Computed values

Calculations on Ti substituting for Al at the I2 intrinsic stacking fault on (0001) in AlN (No. 186) (charge +1) with r2SCAN yield a Bader charge on Ti at the site closest to the fault plane of 2.04 e, a dNN(Ti), site closest to fault plane of 1.916 Å, a net atomic charge of Ti from Bader analysis, far from the fault of 2.05 e and a dNN(Ti) far from the fault of 1.917 Å.
Calculations on a complex of Sc replacing Hf and H at an interstitial site in baddeleyite-type HfO2 (net spin 1 μB at charge -1 and 0 μB at charge -2) with DD-r2SCAN (remark: one charge is never the lowest (negative U); the pair isn't bound at some charges; one vibration describes it poorly; the carrier changes its orbital on the way; such barriers missed their lab check, and real ones can be far lower) yield an electron capture barrier from Marcus theory (initial charge state -1) of 0.03 eV.
Calculations on In replacing Al in Al7ScN8 (No. 8) (an ordered alloy, on the 2a site with 4 N neighbours at a mean 1.91 Å) with DD-RSH-CAM (remark: this charge state isn't settled) yield an In–N nearest-neighbour bond length for charge -2 of 2.20 Å and an off-center distance of the In dopant, charge state -2 of 0.15 Å.
Calculations on the reaction SiH2Cl2(g) → SiH2Cl* + Cl* (dissociative adsorption) at the two atoms of one dimer (bare Si and bare Si) on H-precovered Si(001)-(2×1), reaction site excepted, with one Sn atom in the subsurface directly under the site (2.36 nm² cell) with r2SCAN+rVV10 yield a TS distance between the two Si atoms that become bonded of 2.98 Å, a TS distance between the Cl and Si atoms that become bonded of 2.38 Å, a TS bond length of the Si–Cl bond that is cleaved of 2.18 Å and a lower bound on ν‡ (imaginary mode, absolute value) of 59 cm-1.